First-principles data

With GGA-PBEsol, we obtain for IrAl2 in P4/mmm (+0.5% uniaxial strain along [110]) a lowest optical phonon at the zone centre (negative if imaginary) of 188.0 cm⁻¹.
With LDA, we obtain for Sb2Te3 in R-3m (-1.5% biaxial strain in the (0001) plane) a lowest optical phonon at the zone centre (negative if imaginary) of 52.17 cm⁻¹.
Calculations on 1T-platinum disulfide with LDA (remark: doubtful: it relaxed to a cell whose proportions differ from the given one's by over 8%) yield a lowest optical phonon at the zone centre (negative if imaginary) of 288.9 cm⁻¹.
With GGA-PBEsol, we obtain for C15 Al2Ca a lowest optical phonon at the zone centre (negative if imaginary) of 183.7 cm⁻¹.
Calculations on Al2CoRh in P4/mmm, tetragonal with MACE-MPA-0 (machine-learned potential) yield a lowest optical phonon at the zone centre (negative if imaginary) of 165.8 cm⁻¹.
With PET-OMat-S (machine-learned potential), we obtain for Si8TiW3 in Immm, orthorhombic a lowest optical phonon at the zone centre (negative if imaginary) of 142.2 cm⁻¹.
Calculations on SiTa in Cmmm, orthorhombic with GGA-PBE yield a lowest optical phonon at the zone centre (negative if imaginary) of -90.81 cm⁻¹.
With GGA-PBEsol, we obtain for niobium phosphide (NbP) in I41md, tetragonal (-3% biaxial strain parallel to (110)) a lowest optical phonon at the zone centre (negative if imaginary) of 186.8 cm⁻¹.
Calculations on Cu2GaO4Sc in P-3m1, trigonal with GGA-PBEsol yield a lowest optical phonon at the zone centre (negative if imaginary) of 42.97 cm⁻¹.
With MACE-MPA-0 (machine-learned potential), we obtain for B3LuO6 in C2, monoclinic a lowest optical phonon at the zone centre (negative if imaginary) of 119.3 cm⁻¹.
Calculations on wurtzite SiGe in P63mc (+2.4% uniaxial strain along [11-20]) with BLYP yield a lowest optical phonon at the zone centre (negative if imaginary) of 74.59 cm⁻¹.
With PBE+D3(BJ), we obtain for tetragonal bismuth oxychloride in P4/nmm, tetragonal (under uniaxial strain of +4.5% in the [110] direction, other dimensions fixed) a lowest optical phonon at the zone centre (negative if imaginary) of 39.51 cm⁻¹.